{"formula": "Ga2CdGeAs4", "sg": "Pmn21", "xc": "r2SCAN+rVV10", "largest eigenvalue of κ_lat (r2SCAN, phonon BTE, T = 300 K) [W/m·K]": 11.13}
{"formula": "In3Rh", "sg": "P63/mmc", "xc": "PBEsol", "calculated density [g/cc]": 9.18, "density of states at the Fermi level [per eV per atom]": 0.386}
{"formula": "Tc8Sc3Y", "sg": "P3m1", "xc": "r2SCAN", "calculated density [g/cc]": 8.12, "E_hull (compound itself excluded from the hull) [meV/atom]": 8, "E_coh per atom [eV atom⁻¹]": 5.80, "density of states at the Fermi level [per eV per atom]": 1.07}
{"formula": "yttrium oxytelluride (001) surface", "sg": "I4/mmm", "xc": "r2SCAN", "E_surf [J m⁻²]": 0.70}
{"formula": "Y3Ta3OsIr4PtSb6", "sg": "Pmm2", "case": "(100) surface", "xc": "r2SCAN", "workfunction [eV]": 3.99}
{"formula": "SmHfZr4GeNbO16", "sg": "P1", "xc": "r2SCAN", "remark": "4f moments left out", "net magnetic moment μ [μ_B/atom]": 0.00}
{"formula": "WCs2O3S", "sg": "P-3", "xc": "HSE06", "calculated direct gap E_g^dir [eV]": 4.47, "calculated band gap including spin-orbit coupling [eV]": 4.37}
{"formula": "Pd2Ba3S (10-10) surface", "sg": "P63/mmc", "xc": "r2SCAN", "ionization potential (IP) [eV]": 2.53}
{"formula": "SnCaN2", "sg": "R-3m", "xc": "r2SCAN+rVV10", "calculated density [g/cc]": 5.98, "E_hull (compound itself excluded from the hull) [meV/atom]": -129, "E_coh per atom [eV atom⁻¹]": 4.52}
{"formula": "calcium pyrovanadate", "sg": "Ima2", "xc": "r2SCAN", "max. k_t² [%]": 4.3, "largest d_33 over all crystal orientations [pC/N]": 13.0, "piezoelectric coefficient e_33 along the direction of its maximum [C/m²]": 2.06, "maximum e31,f [C/m²]": 2.53, "maximum piezoelectric voltage constant g_33 [mV m/N]": 37.2, "largest ratio of the squared effective piezoelectric coefficient e31,f to the absolute permittivity [GPa]": 15.4}
{"formula": "Be2Sc2Se", "sg": "P-6m2", "xc": "PBEsol", "shear elastic modulus [GPa]": 52, "modulus of elasticity in tension [GPa]": 131}
{"formula": "Nb12Ta6Bi4O13", "sg": "P4/mmm", "xc": "r2SCAN", "remark": "the magnetic order is undecided", "largest atomic magnetic moment [μ_B]": 0.24, "unsigned degree of spin polarisation at E_F [%]": 5, "lowest energy among non-FM spin configurations, referenced to FM [meV per magnetic atom]": 2}
{"formula": "gallium arsenate", "sg": "Cmmm", "xc": "r2SCAN", "mean linear thermal expansion coefficient at room temperature within the full quasi-harmonic approximation (r2SCAN) [ppm/K]": 8.7, "fraction of the positive contribution to thermal expansion canceled by modes with negative Grüneisen parameters at room temperature (r2SCAN) [%]": 0.00, "ratio of lattice thermal conductivity to coefficient of linear thermal expansion at room temperature (r2SCAN) [MW/m]": 3.78}
{"formula": "Mg7Ge2Bi2", "sg": "Fd-3m", "xc": "HSE06", "formation energy from the elements [eV atom⁻¹]": -0.24}
{"formula": "W2GaZn2Pb2AgO12", "sg": "I41/acd", "xc": "r2SCAN+U", "bulk elastic modulus [GPa]": 122}
{"formula": "In2Tc4Nb3", "sg": "I4/mmm", "xc": "PBEsol", "formation energy from the elements [eV atom⁻¹]": -0.15}
{"formula": "Zr2N", "sg": "P42/mnm", "xc": "PBEsol", "average volume per atom [A^3/atom]": 15.7}
{"formula": "alpha-Ga2O3", "sg": "R-3c", "case": "temperature: 300, bands: hse06, carriers: electrons, doping: 19", "xc": "AMSET (r2SCAN's bands fitted to HSE06's, with spin-orbit coupling)", "electron mobility at room temperature (AMSET) [cm²/Vs]": 340, "AMSET electron mobility along the second-best axis at room temperature [cm²/Vs]": 346, "POP share of the total electron scattering rate at room temperature (pure crystal) [%]": 93, "electron POP scattering rate at room temperature (undoped crystal) [per ps]": 18.3, "electron mobility at n = 10¹⁹ cm⁻³ and 300 K (AMSET) [cm²/Vs]": 203, "electron conductivity σ_n at room temperature (10¹⁹ electrons/cm³, AMSET) [S/cm]": 325, "expt.": "Ga2O3 (α, corundum, R-3c): electron mobility 24 cm²/(V s) (film, Hall mobility, n-type, Sn-doped, heteroepitaxial on sapphire with buffer layer, dislocation-limited)"}
{"formula": "Sc5Ge3", "sg": "P63/mcm", "xc": "r2SCAN", "300 K resistivity of 8-nm-wide square nanowires from r2SCAN, corrected for spin-orbit interaction where applicable [micro-ohm cm]": 111.2, "electron Drude lifetime τ_D at room temperature from r2SCAN, with spin–orbit correction if any [fs]": 19.4, "Ziman resistivity ρ_e-ph at T = 77 K (r²SCAN plus SOC correction, if any) [micro-ohm cm]": 11.21, "plasma frequency (r2SCAN, with any SOC correction) [eV]": 1.71, "temperature coefficient of the phonon-limited resistivity at room temperature (r2SCAN, with any spin-orbit correction) [% per K]": 0.376, "maximum-to-minimum directional resistivity ratio from r2SCAN with any spin-orbit coupling correction": 1.03}
{"formula": "Be4Si2CN4", "sg": "I-4m2", "xc": "r2SCAN", "high-frequency dielectric constant ε_∞ (r2SCAN)": 4.70}
{"formula": "Mg11ZnN2O20H14F8", "sg": "P1", "xc": "HSE06", "calculated bandgap [eV]": 4.95}
{"formula": "BiTl3O3 (100) surface", "sg": "P213", "xc": "r2SCAN", "remark": "perhaps lowered by a distortion", "E_surf [J m⁻²]": 0.19}
{"formula": "In4Ta4O3CN2F16", "sg": "P4mm", "case": "no spin", "xc": "HSE06", "average volume per atom [A^3/atom]": 21.2}
{"formula": "nickel chlorate", "sg": "P21", "xc": "r2SCAN+U", "calculated density [g/cc]": 3.04, "E_hull (compound itself excluded from the hull) [meV/atom]": 72}